When H on an interstitial site of the Al-terminated θ-CuAl2(001) / Ta-terminated WC-type TaN(0001) coincidence interface (lowest-energy site, one solute atom per 1.08 nm², 3:15 surface unit cell match, twist angle 15°, TaN strain 0.1% and -3.7%) is calculated with r2SCAN (remark: an idealized interface, with no sites tried inside the TaN), the distance between the hydrogen solute and its closest tantalum neighbor is 1.93 Å, the distance between the hydrogen solute and its closest aluminum neighbor is 2.18 Å, the Bader charge of the H solute is -0.77 e and the V_Voronoi of the H solute is 9.0 Å^3.